Simulation summary

* Y4GeO8 in Pnma, O vacancy, site 4c at 0.12 0.25 0.78: r²SCAN with HSE06 band edges (remark: further charges may be stable) (+2/+1) double donor level above the valence band 3.18 eV, (+2/+1) double donor level below the conduction band 1.82 eV, (+1/0) donor level above the valence band 4.02 eV, donor ionization energy (+1/0) 0.98 eV
* monoclinic BaO17Si5Y4 in P2_1/m, #11, Zr on the Y site (Zr_Y), 4f site at (0.35, 0.66, 0.02): r²SCAN with HSE06 band edges zero-phonon transition energy for hole capture by the q = 0 defect 5.29 eV, Franck-Condon shift d_FC for capture of a hole by a center of charge 0 1.28 eV, ⟨ħω⟩ (h⁺ capture, initial q = 0) 75 meV, lower-bound estimate of the Huang–Rhys parameter S for hole trapping in charge state 0 17.1, classical hole capture barrier (q = 0) 3.16 eV, PL peak position for radiative hole capture by the 0 charge state 4.02 eV
* cubic Ba2MnO6Te in Fm-3m, #225, (100) facet, outermost layer a half-occupied layer of Ba, subsurface O, from the bulk band edges: r²SCAN+U electron affinity χ 1.50 eV
* monoclinic Ba2O8Sn3 in C2/m, #12, (100) facet, outermost layer Ba, subsurface O, from the bulk band edges: hybrid DFT (HSE06) ionization energy 3.93 eV
* MgSO4 in Pnma, interstitial Cu: r²SCAN with HSE06 band edges (remark: further charges may be stable) ZPL (e⁻ capture at q = +2) 5.90 eV, E_rel (e⁻ capture at q = +2) 1.46 eV, average phonon energy ⟨ħω⟩ for electron trapping at a defect of charge +2 76 meV, lower bound on the electron–phonon coupling strength (Huang–Rhys S) for electron capture at defect charge +2 19.2, classical barrier for nonradiative electron capture in the +2 charge state 3.39 eV, peak photon energy emitted if electron capture by the +2 charge state is radiative 4.44 eV
* L21 AlCo2Fe: DFT (r2SCAN) total magnetic moment per atom 1.25 Bohr magnetons per atom; vs observed: saturation moment per atom = 1.3 μB (Heusler)
* rhombohedral B2CaFe2O7 in R32, #155, (10-14) facet, outermost layer O, subsurface Fe: r²SCAN+U theoretical surface electronic gap 2.48 eV
* Ba2SmReO6 in Fm-3m, (111) surface, ending in half a plane of Sm over Ba: DFT (r2SCAN) (remark: 4f moments left out) local moment on the rhenium atoms nearest the surface 0.58 Bohr magnetons
* In2Cr3F8 in P-1, (121) surface, ending in 4 F over InCr, from the bulk band edges: r²SCAN+U+rVV10 ionization energy 4.67 eV
* tetragonal In2Rh in P4/mmm, #123, (110) facet, outermost layer a half-occupied layer of In, subsurface Rh: DFT (r2SCAN) work function 3.91 eV
* monoclinic S6Ta2Ti in C2/m, #12: r²SCAN+rVV10 monolayer thickness excluding van der Waals radii 2.99 angstrom, strain ε of the layer when freed from the bulk 0.0 %, basal spacing of the crystal 6.03 angstrom, nearest atom-pair distance across the interlayer gap 3.59 angstrom
* Ni0.75Pd0.25Ge in Pnma, #62, chemically disordered alloy: DFT (r2SCAN) volume per atom 14.0 Å³/atom
* beta-Ga2O3, defect pair of a vacant Ga site and S on the O site (Va_Ga–S_O): PBE0 (remark: S_O–v_Ga(+5) may not be converged; S_O–v_Ga(+3) can rearrange into a lower defect; S_O–v_Ga can rearrange into a lower defect) (+5/+3) transition level above the valence band 1.80 eV
* Zn4SeS3 in R3m, F on S's site, site 3a at 0 0 0.56, in the growth that favours it most: r²SCAN with HSE06 band edges energy of defect formation with the Fermi level at the gap centre 1.17 eV
* monoclinic Nb2O6Sn in C2/c, #15, Cl on the O site (Cl_O), 8f site at (0.07, 0.08, 0.59): hybrid DFT (HSE06) (+1/0) donor level above the valence band 1.96 eV, donor ionization energy (+1/0) 0.55 eV, acceptor ionization energy (0/-1) 2.18 eV, (0/-1) acceptor level below the conduction band 0.33 eV
* Ti0.95Hf0.05O2 in Pbca, #61, chemically disordered alloy: hybrid DFT (HSE06) energy gap E_g from the VBM to the CB valley at k ≈ (0.32, 0.04, 0) 4.06 eV
* 2H-AlN, B on the Al site (B_Al): PBE0 (+1/0) donor level above the valence band 0.92 eV
* Hf2Co2Ir2GaAl in P-4m2, (101) surface, ending in half a plane of Co over 2 Hf: DFT (r2SCAN) work function 3.54 eV
* diamond-cubic Si, diffusion of interstitial Fe, net charge 0, unpaired electrons: 2: CCSD(T) embedded in RPA+ (remark: The program warned of embedding_open_shell_cut) migration barrier in all three dimensions 0.82 eV
* Pb2ZrTiO6 in R3m, W on Pb's site, site 3a at 0 0 0.5: hybrid DFT (HSE06) (+4/+3) transition level above the valence band 2.34 eV, (+4/+3) transition level below the conduction band 1.56 eV, (+3/+2) triple donor level above the valence band 3.11 eV, (+3/+2) triple donor level below the conduction band 0.80 eV
* orthorhombic CaO11P4 in Cmce, #64, Li on the Ca site (Li_Ca): r²SCAN with HSE06 band edges (remark: further charges may be stable) ZPL (e⁻ capture at q = 0) 4.84 eV, E_rel (e⁻ capture at q = 0) 1.58 eV, average phonon energy ⟨ħω⟩ for electron trapping at a defect of charge 0 96 meV, lower bound on the electron–phonon coupling strength (Huang–Rhys S) for electron capture at defect charge 0 16.5, classical barrier for nonradiative electron capture in the 0 charge state 1.67 eV, peak photon energy emitted if electron capture by the 0 charge state is radiative 3.25 eV
* rhombohedral CdInSbTe in R3m, #160, (11-20) facet, outermost layer CdInSbTe, subsurface CdInSbTe, from the bulk band edges: r²SCAN+rVV10 ionization energy 5.01 eV
* Ni2Sc2O7 in Fd-3m, O vacancy, site 48f at 0.34 0.12 0.12: r²SCAN with HSE06 band edges no. of unpaired electrons for defect charge +2 0.00, no. of unpaired electrons for defect charge +1 1, no. of unpaired electrons for defect charge 0 2
* tetragonal CuGaS4Zn2 in I-42m, #121, vacant Cu site (Va_Cu): hybrid DFT (HSE06) acceptor ionization energy (0/-1) 0.11 eV, (0/-1) acceptor level below the conduction band 2.52 eV